Computed values

intermetallic LiPt<sub>7</sub> (Fm-3m), (111) single crystal, transport along [10-1], fully diffuse surface scattering (p = 0)
functional: r²SCAN + a Boltzmann size-effect model
remark: not checked against measurements; its bulk resistivity comes from a calculation that missed its lab check
thin-film resistivity at 295 K (5 nm thick): 14.7 μΩ cm
thin-film resistivity at 295 K (10 nm thick): 13.0 μΩ cm
thin-film resistivity at 295 K (20 nm thick): 12.1 μΩ cm

gas-phase reaction GaH2(NiPr2) → GaH3 + iPrN=CMe2
functional: PBE0-D3(BJ)
remark: not checked against measurements
reaction enthalpy at 298 K: 122.0 kJ/mol
reaction entropy at 298 K and 1 bar: 173 J/(mol K)

lone magnesium (Mg) atom on free-standing monolayer hexagonal BN with a single B vacancy whose 3 surrounding atoms are O-substituted
functional: rev-vdW-DF2 on r²SCAN+rVV10 geometries
remark: the same calculation in r2SCAN+rVV10 missed its lab check
binding energy (at its deepest site, against the free atom, positive if bound): 0.17 eV
energy relative to the free atom (at the transition state for passing through): 2.53 eV
energy relative to an adatom on the pristine sheet (at its deepest site): -0.02 eV
energy relative to an adatom on the pristine sheet (at the transition state for passing through): 2.68 eV

the reactant complex of the gas-phase ligand exchange Ru(C2H5)Cp(CO)2 + AlI3 → RuCpI(CO)2 + Al(C2H5)I2, singlet
functional: ωB97M-V//ωB97X-D3(BJ)
remark: not checked against measurements
enthalpy at 298 K relative to the separated reactants: -58.4 kJ/mol

free-standing Hf<sub>0.5</sub>Zr<sub>0.5</sub>O<sub>2</sub> slab (parent phase: polar orthorhombic Pca21, orientation: (100), cation layers: 2), in-plane cell relaxed, areas from the as-cut cell, no adsorbates, polar axis along [001], Hf and Zr on alternating planes, faces identified by the as-cut polarization
functional: r²SCAN+rVV10
remark: this method missed its lab check; the film left that phase as it relaxed, and what it became depends on the search
change from the bulk in the spacing between cation layers 1 and 2 (counted from the polarization's positive face): -8.5 %

amorphous HfO<sub>2</sub> with 6.7 OH per 100 Å² of surface, MoF6 adsorbed, A = 1.19 nm², P = 10 Pa
functional: transition-state theory on HSE06-D3(BJ)//r²SCAN+rVV10
remark: not checked against measurements; includes a rearrangement of the surface; one patch of a glass that a learned potential made
log10 of the equilibrium fractional coverage by the intact molecule, ignoring reactions (250 °C): 0.0

displacement of H<sub>2</sub>O from [HfCl<sub>5</sub>(H<sub>2</sub>O)]⁻ by Cl⁻ to form [HfCl<sub>6</sub>]²⁻ in water
functional: ωB97M-V/SMD//B3LYP-D4 with no outer waters
remark: this method missed its lab check; the method's mean absolute error on like measurements is 8.1 log units
log10 of the binding constant at 25 °C: 4.7
standard Gibbs energy of reaction at 25 °C: -27.0 kJ/mol

reaction 2 AlH3(N(CH3)3)(g) + MoO2Cl2(g) → Mo(s) + 2 AlCl(g) + N(CH3)3(g) + HCN(g) + 2 CO(g) + 7 H2(g)
functional: r²SCAN+rVV10//rev-vdW-DF2
remark: this method missed its lab check, putting depositions too far uphill
electronic reaction energy: 8.69 eV
reaction free energy with each gas at 1 bar (200 °C): 1.11 eV
reaction free energy with each gas at 1 bar (300 °C): -0.22 eV
reaction free energy with each gas at 1 bar (400 °C): -1.57 eV

reaction SeO(OH)<sub>2</sub>(g) → SeO(OH)(g) + OH(g)
functional: PBE0-D3(BJ)//ωB97X-D3(BJ)
remark: not checked against measurements
bond dissociation energy at 0 K: 2.76 eV

amorphous InGaZnO<sub>4</sub> with 6.9 OH per 100 Å² of surface, reaction HfCl4 → HfCl3* + Cl* at a full inhibitor layer of butanethiol (bound by BuSH + OH* → C4H9S* + H2O; 5.2 per nm²), A = 1.16 nm², P = 10 Pa
functional: transition-state theory on rev-vdW-DF2//r²SCAN+rVV10
remark: not checked against measurements; a surface atom is drawn up, over an unknown barrier; from a constrained structure, not a true saddle; one patch of a glass that a learned potential made; the slab has a lower form; the top may be a constrained point on the way into the layer; with estimated vibrations
log10 of the rate constant of the reaction from the adsorbed state in s⁻¹ (250 °C): 2.7

propane adsorbed on hydroxylated α-Al2O3(0001), with 15.3 bridging OH per nm², undissociated, 0.73 molecules/nm²
functional: ωB97M-V//r²SCAN+rVV10
remark: not checked against measurements
adsorption energy (negative if bound): -0.37 eV

sinoite (Si<sub>2</sub>N<sub>2</sub>O), H in an interstitial position, charge 0, spin 1/2, about Cs symmetry, nucleus: O with 2 Si at 1.62 Å, 2.34 Å from the atom with the most spin
functional: DFT-HSE06
remark: this charge is never the stable one
isotropic ¹⁷O hyperfine coupling a: -22.4 MHz
axial ¹⁷O hyperfine coupling b (A∥ = a + 2b): -5.30 MHz
quadrupole coupling eQVzz/h of ¹⁷O: -5.42 MHz
field-gradient asymmetry η: 0.14
net spin on the atom (in its Voronoi cell): 0.029 electrons
net s spin on the atom (in its PAW sphere): 0.003 electrons

layered hexagonal (held flat) GaN with Ca on 16.7% of the cation sites and Ti on 16.7% of the cation sites, stress-free, one quasi-random Ga32Ca8Ti8N48 cell
functional: HSE06 on r²SCAN+rVV10 geometries
remark: this method missed its lab check
calculated band gap (counting any defect levels): 2.00 eV

amorphous Ga2O3, Ga atom (neighbours O at 1.83, 1.87 and 1.91 Å; H at 1.54 Å; nearest metal Ga at 3.10 Å; 1.54 Å from the defect) at interstitial H (charge -1; as H on metal; nearest metals Ga at 1.5 Å, Ga at 1.9 Å, Ga at 2.9 Å, Ga at 3.2 Å and Ga at 3.3 Å)
functional: r²SCAN ΔSCF
remark: not checked against measurements; a learned potential made the glass; usually not the lowest form at this charge; without the cell's charged background, about 0.2 eV higher per unit of positive charge
core-level Ga 2p binding-energy shift (relative to its element's mean in the defect-free film): -0.16 eV

bare Ru(0001) surface, reaction RuCp2 → C10H9Ru* + H* (by C-H scission; RuCp2 = bis(cyclopentadienyl)ruthenium) at a full inhibitor layer of pyridine (bound by pyridine → pyridine*; 2.5 per nm²), A = 1.57 nm², P = 10 Pa
functional: transition-state theory on optB88-vdW//r²SCAN+rVV10
remark: not checked against measurements; assumes that the H is carried off; the inhibitors move aside, over an unknown barrier; with estimated vibrations
log10 of the net rate per site in s⁻¹, ignoring competing reactions (150 °C): -4.8
log10 of the net rate per site in s⁻¹, ignoring competing reactions (250 °C): -3.9
log10 of the net rate per site in s⁻¹, ignoring competing reactions (350 °C): -3.3

*CH<sub>3</sub>NC(CH<sub>3</sub>)NCH<sub>2</sub> → *CH<sub>3</sub>NC(CH<sub>3</sub>)NCH + *H over Ir(111)
functional: r²SCAN+rVV10//rev-vdW-DF2
remark: not checked against measurements
reaction energy (each species adsorbed separately): 0.04 eV

RhSi (Pnma), free-standing 0.32 nm thick (001) film, 4 atomic layers, both faces Si-terminated and cut 0.93 Å above the next Rh layer, 300 K, current along [100]
functional: PBEsol + non-self-consistent spin-orbit coupling on rescaled r²SCAN geometries
remark: not checked against measurements; the relaxation wasn't fully converged; functionals differ widely on its moments
ballistic conductance per width (Fermi level shifted by -0.2 eV): 2.04 G₀/nm
ballistic conductance per width (Fermi level shifted by -0.1 eV): 3.59 G₀/nm
ballistic conductance per width (Fermi level shifted by +0.1 eV): 4.49 G₀/nm
ballistic conductance per width (Fermi level shifted by +0.2 eV): 3.74 G₀/nm

diamond cubic Si, substitutional B dopant next to C in an interstitial position, charge +1, atom: C with 1 B at 1.42 Å and 3 Si at 2.04 to 2.05 Å, part of the defect
functional: r²SCAN ΔSCF
remark: such values missed their lab check; one k-point can split like atoms by about 0.3 eV
core-level C 1s binding-energy shift (relative to C on Si's site at charge 0): 0.23 eV
initial-state part of the C 1s shift (relative to C on Si's site at charge 0): -0.08 eV
final-state (screening) part of the C 1s shift (relative to C on Si's site at charge 0): 0.31 eV

Rh(111) with adsorbed SiH<sub>2</sub> and no other surface species or termination layer, undissociated, 1.01 molecules/nm²
functional: r²SCAN+rVV10
remark: this method missed its lab check; partly dissociated, with a bond stretched by over 18%; at best metastable, as a reacted form is lower in r2SCAN+rVV10
adsorption energy (negative if bound): -4.79 eV

free-standing MoSi<sub>2</sub>N<sub>4</sub> monolayer with In at the Si site
functional: r²SCAN+rVV10
remark: a carrier spreads over the cell; such values missed their lab check
transition level above valence band (0/-1): 0.40 eV
transition level below conduction band (0/-1): 1.50 eV
transition level relative to the vacuum level (0/-1): -5.07 eV

B-Ta2O5 (C2/c), interstitial Mo
functional: r²SCAN with HSE06 band edges
remark: a lower state may be missing; less sure for a partly filled d or f shell; an unsure finite-size correction; the host's gap is unsure
transition level above valence band (+6/+5): 2.00 eV
transition level below conduction band (+6/+5): 2.74 eV
transition level above valence band (+5/+4): 2.32 eV
transition level below conduction band (+5/+4): 2.42 eV
transition level above valence band (+4/+3): 2.64 eV
transition level below conduction band (+4/+3): 2.10 eV

electron-impact ion-pair formation from gas-phase CH<sub>2</sub>=NH giving HCNH⁺ and H⁻, parent molecule: methanimine
functional: PBE0-D3(BJ)//ωB97X-D3(BJ)
remark: not checked against measurements
thermochemical threshold energy at 0 K: 10.58 eV

clean Si0.5Ge0.5(001)-2×1, strained to the lattice of Si (−2.0%), reaction As (adatom) + Si (top layer) → As (top layer) + Si (adatom) (an adatom's exchange into the top layer), 2.36 nm² cell
functional: r²SCAN+rVV10
remark: not checked against measurements; one random arrangement of the alloy
reaction energy: 0.21 eV
reaction energy (to the product, at the best site found): -0.09 eV

amorphous Ga-Zn mixed oxide with a molar Ga-to-Zn ratio of 1:1, O atom (bonded to 2 Ga and 1 Zn; 2.53 Å from the defect) at an O vacancy holding two H (charge 0; as two H on metals; the missing O was bonded to 2 Ga and 2 Zn; nearest metals Ga at 1.9 Å, Zn at 2.3 Å, Zn at 2.7 Å, Zn at 3.0 Å and Ga at 3.0 Å)
functional: DFT-r2SCAN
remark: such values missed their lab check; a learned potential made the glass
quadrupole coupling C_Q of ¹⁷O: 4.61 MHz
field-gradient asymmetry η: 0.66